DFT results

Zr2CoNi in P21/m by r²SCAN => formation energy from the elements -0.33 eV/atom
Ga₂Co in Cmcm, orthorhombic by r²SCAN => formation energy from the elements -0.14 eV/atom
VYGe₃ in P6₃/mmc, hexagonal by r²SCAN => formation energy from the elements -0.52 eV/atom
CuLiNa₃TeO₆ in C2, monoclinic by r²SCAN+U => formation energy from the elements -1.66 eV/atom
Bi₃Pr₅ in P6₃/mcm, hexagonal by r²SCAN+rVV10 => formation energy from the elements -0.98 eV/atom
MoTaHf in Amm2, orthorhombic by r²SCAN => formation energy from the elements -0.09 eV/atom
Ba3PtAg2 in P2/m by r²SCAN => formation energy from the elements -0.40 eV/atom
Sr₂BaF₇ in C2/m, monoclinic by r²SCAN => formation energy from the elements -3.74 eV/atom
C₁₄H₁₄O₆ in P-1, triclinic by r²SCAN+rVV10 => formation energy from the elements -0.36 eV/atom
LaPb₂NaBr₈ in P2/m, monoclinic by r²SCAN+rVV10 => formation energy from the elements -1.53 eV/atom
PdBaAs in P6₃/mmc, hexagonal by r²SCAN+rVV10 => formation energy from the elements -1.07 eV/atom
Al₄Y₃Si₆ in P-3m1, trigonal by r²SCAN => formation energy from the elements -0.46 eV/atom
ThPoS in Pnma by r²SCAN+rVV10 => formation energy from the elements -1.77 eV/atom
PuCuTlBr₅ in C2/c, monoclinic by r²SCAN+U => formation energy from the elements -1.30 eV/atom
CuYCaTe₂Se in Cmcm, orthorhombic by r²SCAN+rVV10 => formation energy from the elements -1.47 eV/atom
Rh4IrZn in Pmmm by r²SCAN => formation energy from the elements -0.09 eV/atom
Al₅Fe₂V in I4/mmm, tetragonal by r²SCAN => formation energy from the elements -0.24 eV/atom
Zn₁₁CaGe in C2/m, monoclinic by r²SCAN => formation energy from the elements -0.10 eV/atom
NpNaGeO₅ in C2/c, monoclinic by r²SCAN+U => formation energy from the elements -2.52 eV/atom
NpRb₃Ge₂O₈ in C2/m, monoclinic by r²SCAN => formation energy from the elements -2.26 eV/atom
SnIn₂AuBa in I4mm, tetragonal by r²SCAN => formation energy from the elements -0.63 eV/atom
Ir₅RhMo₂ in Amm2, orthorhombic by r²SCAN => formation energy from the elements -0.35 eV/atom
KIrIO6 in P312 by r²SCAN => formation energy from the elements -0.82 eV/atom
SnInCa₂ in P2₁/m, monoclinic by r²SCAN => formation energy from the elements -0.68 eV/atom
In₃Au₂RhGd₃ in P-62m, hexagonal by r²SCAN => formation energy from the elements -0.83 eV/atom
Th₄PSe₄ in C2/m, monoclinic by r²SCAN+rVV10 => formation energy from the elements -1.87 eV/atom
Cu15Si4 in I-43d by r²SCAN => formation energy from the elements -0.08 eV/atom
Zn₅PtRh₄ in P4/mmm, tetragonal by r²SCAN => formation energy from the elements -0.49 eV/atom
Fe₄Nb₃B₇ in Cmcm, orthorhombic by r²SCAN => formation energy from the elements -0.53 eV/atom
Au₄Rb₇H in C2/m, monoclinic by r²SCAN => formation energy from the elements -0.23 eV/atom
Cs₄B₂O₅ in Cm, monoclinic by r²SCAN => formation energy from the elements -2.16 eV/atom
FeAg₂SbO₆ in P2₁/c, monoclinic by r²SCAN+U => formation energy from the elements -0.97 eV/atom